Calculated properties

Within r²SCAN+rVV10, Fm-3m Ni(100) on P42/nmc HfO2(001) (remark: this method failed a lab check: work of separation) is found to have a work of separation of 2.04 J m-2. the junction between In$_{x}$Ga$_{1-x}$As (x = 0.3125) and Al$_{0.875}$Ga$_{0.125}$As$_{0.8125}$P$_{0.1875}$, pseudomorphic on GaAs(001) was studied in HSE06 + spin-orbit coupling, where its conduction band offset (Al$_{0.875}$Ga$_{0.125}$As$_{0.8125}$P$_{0.1875}$ relative to In$_{0.3125}$Ga$_{0.6875}$As) equals 0.377 eV, its valence band offset (In$_{0.3125}$Ga$_{0.6875}$As relative to Al$_{0.875}$Ga$_{0.125}$As$_{0.8125}$P$_{0.1875}$) equals 0.693 eV, its calculated energy gap of In$_{0.3125}$Ga$_{0.6875}$As equals 0.878 eV and its calculated energy gap of Al$_{0.875}$Ga$_{0.125}$As$_{0.8125}$P$_{0.1875}$ equals 1.95 eV. Within HSE06 + spin-orbit coupling, the junction between Al$_{x}$Ga$_{1-x}$As (x = 0.3125) and In$_{x}$Ga$_{1-x}$As (x = 0.25), pseudomorphic on GaAs(001) is found to have a conduction band offset (In$_{0.25}$Ga$_{0.75}$As relative to Al$_{0.3125}$Ga$_{0.6875}$As) of -0.487 eV, a valence band offset (Al$_{0.3125}$Ga$_{0.6875}$As relative to In$_{0.25}$Ga$_{0.75}$As) of -0.281 eV, a calculated energy gap of Al$_{0.3125}$Ga$_{0.6875}$As of 1.72 eV and a calculated energy gap of In$_{0.25}$Ga$_{0.75}$As of 0.950 eV. Within r²SCAN+rVV10, Cu$_{2}$GeS$_{3}$(010) on Si(110) is found to have a work of separation of 2.33 J m-2, a shortest distance across the interface of 2.23 Å and an interface dipole barrier of 0.216 eV. Within r²SCAN+rVV10 with HSE06 band edges, the interface between Ni(111) and Bi$_{2}$O$_{3}$($\bar{1}$01) is found to have an electron Schottky barrier of 1.46 eV. Within r²SCAN+rVV10, Au(111) on InNbO$_{4}$(010) is found to have a shortest distance across the interface of 2.47 Å and an interface dipole barrier of -0.0395 eV. Rb$_{2}$TeCl$_{6}$(111) on Li$_{3}$P(0001) was studied in r²SCAN+rVV10, where its work of separation equals 0.412 J m-2, its shortest distance across the interface equals 2.42 Å and its interface dipole barrier equals 0.600 eV. Within r²SCAN+rVV10, Mo$_{2}$N(101) on Cu(100), fit 4 is found to have a work of separation of 3.83 J m-2, a shortest distance across the interface of 2.44 Å and a contact potential difference Φ(Mo$_{2}$N) − Φ(Cu) of -0.846 eV.